Simulation summary

Q: What does WC give for orthorhombic Ti₄MgCd (No. 65) (remark: doubtful: it includes the strain energy of another functional's geometry)?
A: The ΔH_mix relative to Ti₂Mg (I4/mmm) and Ti₂Cd (I4/mmm) is -29.58 meV atom⁻¹.